- Ba1 Mg1 Pd1 [P4/nmm, tetragonal]: r²SCAN colour CIELAB (L*) 77, colour CIELAB (a*) 4, colour CIELAB (b*) -3, colour CIELAB (C*) 5
- Np3 Rb3 Se8 U1 [R-3m, rhombohedral]: r2SCAN+rVV10 electron mass (in the ab plane) 3.5 m_e
- Ga1 Hf1 Zr1 [Fmmm, orthorhombic]: r²SCAN electrons per atom (filled shells, Ga 4p) 2.5, band centre from the Fermi level (filled shells, Ga 4p) -2.22 eV
- As1 Pd1 Pt14 [Amm2, orthorhombic]: r²SCAN mean Bader basin volume (Pd) 13.9 Å³, mean Bader basin volume (Pt) 15.8 Å³, mean Bader basin volume (As) 13.6 Å³
- K1 Rh1 Te2 [P-3m1, trigonal]: r2SCAN shifted to the HSE06 gap+SOC refractive index at long wavelengths 3.49, electronic permittivity 12.1, refractive index at 589 nm 3.92, birefringence at long wavelengths 0.837, birefringence at 589 nm 1.496, onset of direct absorption at 1 per μm 1.38 eV
- La1 Ni1 Zn1 [Pnma, orthorhombic]: r²SCAN quadrupole coupling size (Ni) 25.3 MHz, highest NQR line (Ni) 13.0 MHz, field gradient Vzz (Zn) -1.26 ×10²¹ V/m², field gradient's asymmetry (Zn) 0.16, quadrupole coupling size (Zn) 3.72 MHz, highest NQR line (Zn) 1.11 MHz
- Cs2 K1 O2 Pt1 [Pnnm, orthorhombic]: r2SCAN+rVV10 mean Bader basin volume (Cs) 33.4 Å³, mean Bader basin volume (K) 20.3 Å³, mean Bader basin volume (Pt) 32.2 Å³, mean Bader basin volume (O) 15.7 Å³
- Bi2 Se1 [P-3m1, trigonal]: r2SCAN+rVV10 resistivity times mean free path along worst axis 45.7 ×10⁻¹⁶ Ω m²